## orthorhombic Ca₂AgAu in Amm2
DFT-r2SCAN results
Re ε_r at 633 nm wavelength: -5.7
ε″(633 nm): 11

## orthorhombic Mg₅PdAg₆ in Immm
DFT-r2SCAN results
Re ε_r at 633 nm wavelength: -12
ε″(633 nm): 6.5

## Y2TiPd3Ga4 in P-4m2
DFT-r2SCAN results
Re ε_r at 633 nm wavelength: -12
ε″(633 nm): 17

## BaRuAl3 in Pm-3m
DFT-r2SCAN results
Re ε_r at 633 nm wavelength: 13
ε″(633 nm): 9.1

## tetragonal Ni₇AlGe₂ in I4/mmm
DFT-r2SCAN results
Re ε_r at 633 nm wavelength: -9.3
ε″(633 nm): 17

## Mg4Pd2In5 in P2/m
DFT-r2SCAN results
Re ε_r at 633 nm wavelength: -28
ε″(633 nm): 19

## hexagonal YTiSi₃ in P6₃/mmc
DFT-r2SCAN results
Re ε_r at 633 nm wavelength: 7.2
ε″(633 nm): 18

## Ag6InSb in Pmm2
DFT-r2SCAN results
Re ε_r at 633 nm wavelength: -13
ε″(633 nm): 22

## Y2Ru in I4/mmm
r²SCAN+rVV10 results
Re ε_r at 633 nm wavelength: -0.97
ε″(633 nm): 16

## orthorhombic Ni₅Si₂ in Cccm
DFT-r2SCAN results
Re ε_r at 633 nm wavelength: -3.8
ε″(633 nm): 21

## RbTh2Se6 in Immm
r²SCAN+rVV10 results
Re ε_r at 633 nm wavelength: 3.5
ε″(633 nm): 1.7

## cubic Li₂PtGa in F4̄3m
DFT-r2SCAN results
Re ε_r at 633 nm wavelength: -15
ε″(633 nm): 5.7

## monoclinic Mg₂Ag₈Au in C2/m
DFT-r2SCAN results
Re ε_r at 633 nm wavelength: -18
ε″(633 nm): 3.5

## rhombohedral Mg₄ZnGa in R3̄m
DFT-r2SCAN results
Re ε_r at 633 nm wavelength: -0.23
ε″(633 nm): 4.2

## monoclinic Tl₄Br₃F₂ in C2/m
r²SCAN+rVV10 results
Re ε_r at 633 nm wavelength: 2.4
ε″(633 nm): 2.7

## hexagonal Ti₃Ir₂Ge₃ in P6̄2m
DFT-r2SCAN results
Re ε_r at 633 nm wavelength: 14
ε″(633 nm): 27

## tetragonal Au₄ZnBi in P4/mmm
DFT-r2SCAN results
Re ε_r at 633 nm wavelength: -21
ε″(633 nm): 15

## tetragonal Sc₂TiRh₅B₂ in P4/mbm
DFT-r2SCAN results
Re ε_r at 633 nm wavelength: 8.0
ε″(633 nm): 17

## Y8As4P3S in R-3m
DFT-r2SCAN results
Re ε_r at 633 nm wavelength: 10
ε″(633 nm): 8.9

## BaPd2InSb in P4/nmm
r²SCAN+rVV10 results
Re ε_r at 633 nm wavelength: -8.0
ε″(633 nm): 12

## monoclinic Ag₃Sc₂SnSe₆ in C2/m
DFT-r2SCAN results
Re ε_r at 633 nm wavelength: 9.6
ε″(633 nm): 4.9

## orthorhombic Sc₆Ni₂Si in Immm
DFT-r2SCAN results
Re ε_r at 633 nm wavelength: -0.69
ε″(633 nm): 17

## Zr3IrC in Cmcm
DFT-r2SCAN results
Re ε_r at 633 nm wavelength: 0.36
ε″(633 nm): 21

## tetragonal VCo₃Ni₄ in I4/mmm
DFT-r2SCAN results
Re ε_r at 633 nm wavelength: -10
ε″(633 nm): 45

## trigonal La₂Pd₆B in P3̄m1
DFT-r2SCAN results
Re ε_r at 633 nm wavelength: 12
ε″(633 nm): 15

## trigonal Ni₂ZnSi₂ in P3̄m1
DFT-r2SCAN results
Re ε_r at 633 nm wavelength: 7.4
ε″(633 nm): 17

## cubic PrTl in Pm3̄m
DFT-r2SCAN results
Re ε_r at 633 nm wavelength: -5.1
ε″(633 nm): 25

## tetragonal La₅HgTe₄ in I4/m
r²SCAN+rVV10 results
Re ε_r at 633 nm wavelength: -1.2
ε″(633 nm): 5.8

## Y2Co2Zn in Immm
DFT-r2SCAN results
Re ε_r at 633 nm wavelength: 0.00
ε″(633 nm): 20

## orthorhombic Mg₈Ag₂Sn in Imm2
DFT-r2SCAN results
Re ε_r at 633 nm wavelength: -20
ε″(633 nm): 26

## tetragonal Y₂Ni₃CuSi₄ in P4̄m2
DFT-r2SCAN results
Re ε_r at 633 nm wavelength: -1.2
ε″(633 nm): 11

## hexagonal La₅Pb₃P in P6₃/mcm
DFT-r2SCAN results
Re ε_r at 633 nm wavelength: 8.5
ε″(633 nm): 17